First-principles data

protolytic elimination of HCl from SiHCl3 + PH3 to form PH2SiHCl2 in the gas phase; transition-state theory with Eckart tunneling on PW6B95-D3(BJ)//ωB97X-D3(BJ) (remark: the same calculation in ωB97M-V missed its lab check on rates); log10 of the rate constant in cm³ molecule⁻¹ s⁻¹ (100 °C, high-pressure limit): -35.2; log10 of the rate constant in cm³ molecule⁻¹ s⁻¹ (200 °C, high-pressure limit): -30.5; log10 of the rate constant in cm³ molecule⁻¹ s⁻¹ (300 °C, high-pressure limit): -27.4; log10 of the rate constant in cm³ molecule⁻¹ s⁻¹ (400 °C, high-pressure limit): -25.2
bilayer of MoSiGeN4 (N-Si-N-Mo-N-Ge-N from the bottom) on MoSi2N4 in AbBcBbA BaAcAaB stacking, stacking written from the bottom layer up, anion sites capitalized, lattice mismatch fully accommodated by strain; optB86b-vdW (remark: not checked against measurements); interlayer spacing between the facing atomic planes: 2.871 Å; electrostatic potential step (vacuum above minus below): -569.1 mV; interlayer shear mode of rigid layers: 24.2 cm-1; interlayer breathing mode of rigid layers: 33.2 cm-1
amorphous InGaZnO_x (In/Ga/Zn molar ratio 2/1/3), O atom (neighbours Zn at 1.94 Å (which has 4 O), Ga at 2.01 Å (5 O), Zn at 2.12 Å (4 O), In at 2.33 Å (6 O); 3.14 Å from the defect) at an O vacancy (charge +2; the missing O was bonded to 2 Ga and 2 Zn; nearest metals Ga at 1.9 Å, Zn at 2.4 Å, Ga at 2.4 Å, Zn at 2.5 Å and Zn at 3.6 Å); HSE06 ΔSCF on r2SCAN geometries (remark: not checked against measurements; a learned potential made the glass; includes a lasting rearrangement of the glass; without the cell's charged background, about 0.2 eV higher per unit of positive charge); core-level O 1s binding-energy shift (relative to its element's mean in the defect-free film): 0.36 eV
surface step Al(N(CH3)2)2* + CuCl* → Al(N(CH3)2)2Cl* + Cu* at θ-CuAl2 (101), Al/Cu termination; harmonic transition-state theory on r2SCAN+rVV10//rev-vdW-DF2 (remark: the same calculation in rev-vdW-DF2 missed its lab check on barriers); log10 of the forward rate constant in s⁻¹ (200 °C, per site at unit coverages): 11.5; log10 of the forward rate constant in s⁻¹ (300 °C, per site at unit coverages): 11.9; log10 of the forward rate constant in s⁻¹ (400 °C, per site at unit coverages): 12.2; log10 of the backward rate constant in s⁻¹ (300 °C, per site at unit coverages): 7.0
zinc-blende gallium arsenide, tungsten incorporated on the gallium sublattice (W_Ga), uncharged, spin magnetic moment 1 μB; HSE06 (remark: from a small supercell, whose images affect the defect strongly; the force constants are rough); stretching force constant between W and As (the 4 nearest As): 10.5 eV/Å²
titanium trialuminide (Al3Ti) (I4/mmm), vacancy–oxygen complex (V_Ti–O_i), Al3Ti-type structure; RPBE (remark: not checked against measurements); formation energy relative to that of O's most stable site (extreme Al-rich limit, where a native defect costs no energy): 0.00 eV; formation energy relative to that of O's most stable site (extreme Ti-rich limit, where a native defect costs no energy): 1.26 eV; formation energy relative to that of O's most stable site (chemical potentials midway between their two extremes): 0.36 eV
combined attack of H3PO4 and H3O⁺ on Si(OH)3–OB(OH)2 with Si–O bond rupture in water (molecular model of borosilicate glass), 3 additional explicit water molecules, 1 M preassociated etchant, associative pathway; LC-ωPBE-D3(BJ)/SMD//B3LYP-D4 (remark: this method missed its lab check); Gibbs energy of the reactant complex relative to the separated reactants (25 °C): 30.9 kJ/mol; Gibbs energy of the first transition state relative to the separated reactants (Si-O forms, 25 °C): 62.9 kJ/mol; Gibbs energy of the first intermediate relative to the separated reactants (adduct, 25 °C): 46.4 kJ/mol; Gibbs energy of the second transition state relative to the separated reactants (H transfer, 25 °C): 65.5 kJ/mol; Gibbs energy of the second intermediate relative to the separated reactants (adduct, 25 °C): 60.2 kJ/mol; Gibbs energy of the third transition state relative to the separated reactants (Si-O breaks, 25 °C): 65.3 kJ/mol
amorphous Ga2O3 (a-Ga2O3), O atom (bonded to 3 Ga; 2.93 Å from the defect) at interstitial H (charge -1; as a hydroxyl; nearest metals Ga at 2.4 Å, Ga at 2.5 Å, Ga at 2.8 Å, Ga at 3.0 Å and Ga at 3.0 Å); LAK on r2SCAN geometries (remark: such values missed their lab check; a learned potential made the glass; metals trap two of the electrons; includes a lasting rearrangement of the glass); quadrupole coupling C_Q of ¹⁷O: 4.89 MHz
monoclinic hafnium oxide, sulfur–indium complex (S_O–In_Hf), net charge +1, at the O lattice position having 3 Hf atoms 2.04 to 2.14 Å away; r2SCAN (remark: such values missed their lab check); initial-state O 1s binding-energy shift from the perfect crystal (one atom 5.2 Å from the defect's centre): 0.33 eV
gas-phase formation of GeH2(CH2CH3)2 and ZnH(C2H5) from GeH3CH2CH3 and Zn(C2H5)2 via ligand exchange; transition-state theory with Eckart tunneling on PBE0-D3(BJ)//ωB97X-D3(BJ) (remark: not checked against measurements); log10 of the rate constant in cm³ molecule⁻¹ s⁻¹ (100 °C, high-pressure limit): -34.0; log10 of the rate constant in cm³ molecule⁻¹ s⁻¹ (200 °C, high-pressure limit): -30.2; log10 of the rate constant in cm³ molecule⁻¹ s⁻¹ (300 °C, high-pressure limit): -27.7; log10 of the rate constant in cm³ molecule⁻¹ s⁻¹ (400 °C, high-pressure limit): -25.9
amorphous InGaZnO4 (cooled at 3 K/ps), O atom (neighbours Ga at 1.86 Å (which has 4 O), Ga at 1.89 Å (4 O), In at 2.17 Å (4 O); 2.4 Å from the defect) at an O vacancy (charge 0; the missing O was bonded to 2 In and 1 Ga; nearest metals In at 1.4 Å, In at 2.3 Å, Ga at 2.4 Å, In at 3.1 Å and Zn at 3.2 Å); r2SCAN with a full core hole (remark: such values missed their lab check; a learned potential made the glass); shift of the onset of the O K-edge absorption (relative to the same atom without the defect): -0.35 eV; shift of the centroid of the O K-edge absorption (relative to the same atom without the defect): 0.17 eV
amorphous SiO2 surface model (OH coverage = 4.1 nm⁻²), band of the C-H stretch of CH2 bonded to C and N (the 2nd highest in wavenumber of 3 such; one mode per cell) at the reacting site after the step O-H* + SiMe3(NC4H8) → O-SiMe2(NC4H8)* + CH4, cell area 1.5 nm²; rev-vdW-DF2 (remark: not checked against measurements; one small patch, and a learned potential made the glass; the product may have lower forms); infrared intensity (per cell, field normal to the surface): 3.7 km/mol
Y-doped GaSb (F-43m, 5.5×10²⁰ cm⁻³, 3.12% of Ga sites substituted), periodically repeated neutral dopants, r2SCAN+rVV10 lattice constants of the pristine host, site symmetry 3m; r2SCAN (remark: not checked against measurements; another form is close in energy, and other methods may prefer it); mean nearest-neighbor distance of Y: 3.180 Å; shortest nearest-neighbor distance of Y: 2.939 Å; longest nearest-neighbor distance of Y: 4.493 Å; displacement of Y from the lattice site: 2.26 Å; mean nearest-neighbor distance of the replaced atom in the undoped host: 2.643 Å; calculated change in the band gap from the dopants' lattice strain alone: -0.037 eV
reaction Ir(CH2CHCHCH2)(Cp)* → Ir(CH2CHCCH2)(Cp)* + H* on Ir(211) precovered with 7.7 NH per nm², surface cell area 1.82 nm²; rev-vdW-DF2 (remark: the barrier may be too high, as the path starts above the reactants' lowest state); C-H distance in the transition state (breaking bond): 1.50 Å; magnitude of the transition state's imaginary frequency (rigid slab): 706 cm-1; net Bader charge on the adsorbate in the transition state: -0.18 e; zero-point correction to the forward barrier: -0.15 eV
amorphous indium zinc oxide with an atomic In:Zn ratio of 1:5, O atom (bonded to 1 In and 3 Zn; 3.00 Å from the defect) at an O vacancy (charge +2; the missing O was bonded to 1 In and 3 Zn; nearest metals Zn at 2.2 Å, In at 2.3 Å, Zn at 2.3 Å, Zn at 2.5 Å and Zn at 3.3 Å); HSE06 on r2SCAN geometries (remark: such values missed their lab check; a learned potential made the glass); quadrupole coupling C_Q of ¹⁷O: -2.17 MHz
single Zn atom adsorbed on Al(100); RPBE (remark: the same calculation in r2SCAN+rVV10 missed its lab check on metal adatoms); adsorption energy from the free atom (negative if bound): -0.771 eV
Rh(111) (clean), band of the scissor of CH2 bonded to C and Rh (mixed with the antisymmetric deformation of CH3 bonded to C; one mode per cell) at the reacting site after the step ZnEt2 → ZnEt* + Et*, cell area 1.0 nm²; r2SCAN+rVV10 (remark: not checked against measurements; the product may have lower forms); infrared intensity (per cell, field normal to the surface): 1.2 km/mol
Al(CH3)2Cl* → Al(CH3)2* + Cl* on Al/Ni-terminated NiAl(110) with 1.2 iPr-amd per nm², 1.64 nm² cell, iPr-amd: N,N'-diisopropylacetamidinate; r2SCAN+rVV10//rev-vdW-DF2 (remark: the same calculation in rev-vdW-DF2 missed its lab check on clean surfaces' barriers); activation barrier from the adsorbed reactant: 0.36 eV; energy of the transition state relative to the gas-phase reactant: -0.83 eV
amorphous In-Zn oxide (In:Zn = 1:3), Zn atom (bonded to 4 O; 3.14 Å from the defect) at an O vacancy holding two H (charge 0; as two H on metals; the missing O was bonded to 4 Zn; nearest metals Zn at 1.7 Å, Zn at 2.0 Å, Zn at 2.5 Å, Zn at 3.1 Å and Zn at 3.4 Å); LAK on r2SCAN geometries (remark: such values missed their lab check; a learned potential made the glass; includes a lasting rearrangement of the glass); quadrupole coupling C_Q of ⁶⁷Zn: -24.6 MHz
pristine (110) surface of rutile SnO2, ordered monolayer of the carboxylic acid C13H10O2 (R-COOH → RCOO* + H*, R = biphenyl-4-yl, H* on a surface anion); r2SCAN+rVV10 on rev-vdW-DF2 geometries (remark: this kind of calculation missed its lab check; sensitive to the slab's thickness; at one density or more, not every molecule is bonded to the surface; at one density or more, protons moved, so the layer isn't quite the equation's product); packing density with the lowest energy per molecule (out of 2.33, 3.11 and 4.66): 2.33 molecules/nm²
single Ru atom adsorbed on W(211); transition-state theory on r2SCAN+rVV10 with PBEsol's prefactor (remark: this method missed its lab check on barriers; the program warned about an electronic state; the slab's magnetism may be an artefact; the prefactor is assumed, and may be tenfold off); rate per path of exchange with a surface atom (25 °C): 7.8e-22 s⁻¹; rate per path of exchange with a surface atom (100 °C): 4.3e-15 s⁻¹; rate per path of exchange with a surface atom (250 °C): 2.1e-07 s⁻¹; rate per path of exchange with a surface atom (400 °C): 0.0037 s⁻¹
aqueous-phase hydrolysis of the Sn-O linkage by H3O⁺ in the Sn(OH)3-OSn(OH)3 cluster representing SnO2, 4 extra explicit H2O, [etchant] = 1 M, hydrolysis pathway; ωB97M-V/C-PCM//B3LYP-D4 (remark: this method missed its lab check; the metal has fewer neighbors than in many solids, so may react far more easily than its film; the metal may hold too few waters; ωB97M-V's barriers on metals are below measured ones; forms with a further bridge, which can be much lower, were left out); Gibbs energy barrier at 25 °C (largest rise from the reactants or any minimum reached first): 54.1 kJ/mol; log10 of the Eyring rate per bond in s⁻¹ (25 °C, 1 mol/L of etchant): 3.3
aqueous cleavage of the Si-N bond of SiCl(OH)2-NHSiH3 (a cluster model of nitride with leftover Cl) by H3PO4 with H3O⁺, 3 additional explicit water molecules, 1 M preassociated etchant, associative pathway; PBE0-D3(BJ)/SMD//B3LYP-D4 (remark: this method missed its lab check; the change with temperature is unreliable; ωB97M-V's Si-N barriers are far below those from measured etch rates); log10 of the Eyring rate per bond in s⁻¹ (80 °C, 1 mol/L of preassociated etchant): 5.7; log10 of the Eyring rate per bond in s⁻¹ (160 °C, 1 mol/L of preassociated etchant): 5.0
2H-aluminum nitride, gallium–carbon complex (Ga_Al–C_N), charge 0, spin 1/2, about C1 symmetry, nucleus: Al with 3 N at 1.87 to 1.92 Å and 1 C at 1.95 Å, 1.95 Å from the atom with the most spin; HSE06 (remark: the isotropic part lacks core polarization); isotropic ²⁷Al hyperfine coupling a: -2.23 MHz; axial ²⁷Al hyperfine coupling b (A∥ = a + 2b): 6.91 MHz